Simulation summary

gallium zinc oxide (amorphous, 1 Ga per 5 Zn), Zn atom (bonded to 3 O and 1 H; to 4 O without the defect; 1.62 Å from the defect) at interstitial H (charge -1; as H on metal; nearest metals Zn at 1.6 Å, Zn at 1.6 Å, Zn at 2.8 Å, Zn at 2.9 Å and Zn at 3.2 Å) / LAK on r2SCAN geometries (remark: such values missed their lab check; a learned potential made the glass; usually not the lowest form at this charge; includes a lasting rearrangement of the glass) / quadrupole coupling C_Q of ⁶⁷Zn: 12.4 MHz
indium zinc oxide (amorphous, 1 In per 3 Zn), Zn atom (bonded to 4 O; 3.52 Å from the defect) at interstitial H (charge -1; as H on metal; nearest metals Zn at 1.6 Å, Zn at 1.7 Å, In at 3.0 Å, Zn at 3.0 Å and In at 3.1 Å) / r2SCAN (remark: such values missed their lab check; a learned potential made the glass; the structure isn't a minimum in HSE06; usually not the lowest form at this charge; the sign means little, as η is near 1) / quadrupole coupling C_Q of ⁶⁷Zn: -25.4 MHz / field-gradient asymmetry η: 0.95
gallium zinc oxide (amorphous, 1 Ga per 2 Zn), Zn atom (bonded to 4 O; 3.32 Å from the defect) at an O vacancy holding one H (charge -1; as H on metal; the missing O was bonded to 1 Ga and 2 Zn; nearest metals Zn at 1.4 Å, Ga at 1.6 Å, Zn at 2.3 Å, Zn at 3.2 Å and Zn at 3.3 Å) / LAK on r2SCAN geometries (remark: such values missed their lab check; a learned potential made the glass; metals trap two of the electrons, and in HSE06 such forms are almost never as stable as charge +1; the sign means little, as η is near 1) / quadrupole coupling C_Q of ⁶⁷Zn: -18.4 MHz
gallium zinc oxide (amorphous, 2 Ga per 1 Zn), Zn atom (with a share of the trapped electrons; neighbours O at 1.98, 2.06 and 2.22 Å; nearest metal Ga at 2.49 Å; 3.62 Å from the defect) at an O vacancy holding one H (charge -1; as H on metal; the missing O was bonded to 2 Ga and 1 Zn; nearest metals Ga at 1.7 Å, Zn at 2.0 Å, Ga at 2.5 Å, Zn at 3.0 Å and Ga at 3.1 Å) / HSE06 on r2SCAN geometries (remark: such values missed their lab check; a learned potential made the glass; metals trap two of the electrons) / quadrupole coupling C_Q of ⁶⁷Zn: 22.7 MHz / field-gradient asymmetry η: 0.88
amorphous multicomponent oxide with In, Ga and Zn cations in a mole ratio of 1:3:6, Zn atom (bonded to 4 O; 3.93 Å from the defect) at interstitial H (charge -1; as a hydroxyl; nearest metals Zn at 2.6 Å, Zn at 2.7 Å, Zn at 2.9 Å, Ga at 3.0 Å and In at 3.2 Å) / r2SCAN (remark: such values missed their lab check; a learned potential made the glass; it may ionize in a larger cell; metals trap two of the electrons, and in HSE06 such forms are almost never as stable as charge +1) / quadrupole coupling C_Q of ⁶⁷Zn: 29.3 MHz / field-gradient asymmetry η: 0.19
indium zinc oxide (amorphous, 2 In per 1 Zn), Zn atom (bonded to 5 O; 3.06 Å from the defect) at interstitial H (charge -1; as a hydroxyl; nearest metals Zn at 2.5 Å, In at 2.5 Å, Zn at 2.5 Å, In at 2.9 Å and Zn at 3.1 Å) / HSE06 on r2SCAN geometries (remark: such values missed their lab check; a learned potential made the glass; it may ionize in a larger cell; metals trap two of the electrons, and in HSE06 such forms are almost never as stable as charge +1) / quadrupole coupling C_Q of ⁶⁷Zn: -17.8 MHz
gallium zinc oxide (amorphous, 1 Ga per 1 Zn), Zn atom (bonded to 5 O and 1 H; to 4 O without the defect; 1.80 Å from the defect) at interstitial H (charge -1; as H on metal; nearest metals Zn at 1.6 Å, Zn at 1.8 Å, Ga at 3.1 Å, Ga at 3.2 Å and Zn at 3.3 Å) / HSE06 on r2SCAN geometries (remark: such values missed their lab check; a learned potential made the glass; usually not the lowest form at this charge) / quadrupole coupling C_Q of ⁶⁷Zn: -19.0 MHz
amorphous multicomponent oxide with In, Ga and Zn cations in a mole ratio of 2:1:3, Zn atom (bonded to 4 O; to 5 O without the defect; 3.41 Å from the defect) at interstitial H (charge -1; as H on metal; nearest metals Zn at 1.5 Å, Zn at 1.8 Å, Zn at 1.9 Å, Zn at 2.9 Å and Zn at 3.4 Å) / HSE06 on r2SCAN geometries (remark: such values missed their lab check; a learned potential made the glass; usually not the lowest form at this charge; includes a lasting rearrangement of the glass; the sign means little, as η is near 1) / quadrupole coupling C_Q of ⁶⁷Zn: -31.2 MHz
amorphous In-Zn oxide (In:Zn = 1:2), Zn atom (neighbours O at 2.06, 2.08, 2.10 and 2.12 Å; H at 1.72 Å; nearest metal Zn at 2.93 Å; 1.72 Å from the defect) at an O vacancy with one H 2.9 Å away (charge -1; as H on metal; the missing O was bonded to 4 Zn; the metals nearest to the vacant site are Zn at 1.5 Å, Zn at 1.6 Å, Zn at 1.8 Å, Zn at 2.3 Å and Zn at 3.2 Å) / HSE06 on r2SCAN geometries (remark: such values missed their lab check; a learned potential made the glass; it may ionize in a larger cell; metals trap two of the electrons, and in HSE06 such forms are almost never as stable as charge +1) / quadrupole coupling C_Q of ⁶⁷Zn: -12.9 MHz / field-gradient asymmetry η: 0.28
amorphous multicomponent oxide with In, Ga and Zn cations in a mole ratio of 1:3:2, Zn atom (bonded to 4 O; 3.17 Å from the defect) at an O vacancy (charge 0; the missing O was bonded to 1 Ga and 3 Zn; nearest metals Zn at 1.2 Å, Ga at 1.4 Å, Zn at 3.0 Å, Zn at 3.2 Å and Ga at 3.2 Å) / LAK on r2SCAN geometries (remark: such values missed their lab check; a learned potential made the glass; includes a lasting rearrangement of the glass) / quadrupole coupling C_Q of ⁶⁷Zn: 23.3 MHz
indium zinc oxide (amorphous, 1 In per 5 Zn), Zn atom (bonded to 5 O; to 4 O without the defect; 2.47 Å from the defect) at interstitial H (charge -1; as a hydroxyl; nearest metals Zn at 2.2 Å, Zn at 2.3 Å, Zn at 2.4 Å, Zn at 2.4 Å and Zn at 2.5 Å) / HSE06 on r2SCAN geometries (remark: such values missed their lab check; a learned potential made the glass; metals trap two of the electrons, and in HSE06 such forms are almost never as stable as charge +1; includes a lasting rearrangement of the glass) / quadrupole coupling C_Q of ⁶⁷Zn: 18.0 MHz
amorphous multicomponent oxide with In, Ga and Zn cations in a mole ratio of 1:4:1, Zn atom (bonded to 4 O; 3.74 Å from the defect) at an O vacancy (charge 0; the missing O was bonded to 1 Ga and 2 Zn; nearest metals Zn at 1.5 Å, Ga at 1.7 Å, Zn at 1.9 Å, Ga at 3.2 Å and In at 3.6 Å) / r2SCAN (remark: such values missed their lab check; a learned potential made the glass; includes a lasting rearrangement of the glass; the sign means little, as η is near 1) / quadrupole coupling C_Q of ⁶⁷Zn: -27.3 MHz / field-gradient asymmetry η: 0.92